First-principles data

Crystal  Space group  System  Method  Remark  Result
Hf$_2$Al$_3$NbC$_6$  C2  -  optB88-vdW  -  mean density of states in a window of roughly ±0.4 eV centred on E$_F$ 0.411 states/eV per atom
LiCd  Fd$\bar{3}$m  (001) facet, 11.3 Å film  PBE+D3(BJ)  doubtful: it includes the strain energy of another functional's geometry  γ$_{surf}$ 1.04 J/m2
NbRuAl2  I-4m2  -  WC  -  mean density of states in a window of roughly ±0.4 eV centred on E$_F$ 0.527 states/eV per atom
K$_2$MoO$_4$  Fd$\bar{3}$m  vanadium-on-Mo substitution, 25% V  DFT-PBE  -  M$_{tot}$ per cell 1 Bohr magnetons; highest spin moment of any atom 0.289 Bohr magnetons